{"formula": "InHgBa₂", "sg": "Fm3̄m, no. 225", "xc": "PBEsol", "E_f [eV atom⁻¹]": -0.50}
{"formula": "Ni₃LaSi", "sg": "P4mm, no. 99", "xc": "revTPSS", "remark": "doubtful: it includes the strain energy of another functional's geometry", "E_f [eV atom⁻¹]": -0.50}
{"formula": "Hf2TiSe4S2", "sg": "P-1", "xc": "PET-MAD-S 1.6 (machine-learned potential)", "remark": "doubtful: it includes the strain energy of another functional's geometry", "E_f [eV atom⁻¹]": -1.54}
{"formula": "Cu4Si", "sg": "I-42m", "xc": "PBEsol", "E_f [eV atom⁻¹]": 0.07}